| crystal | system | theory | remark | mean reaction energy per molecule [eV] | reaction energy of putting back the most weakly held molecule [eV] |
|---|---|---|---|---|---|
| amorphous SiO2 with 4.1 OH per nm² | full inhibitor layer of (dimethylamino)trimethylsilane (bound by SiMe3(NMe2) + H* → SiC3H9* + C2H7N), 1.45 nm² cell, 2.8 molecules per nm² | ωB97M-V//r2SCAN+rVV10 | r2SCAN+rVV10 missed its lab check on layers' densities and losses; one patch of a glass that a learned potential made; the slab has a lower form | -0.93 | -0.72 |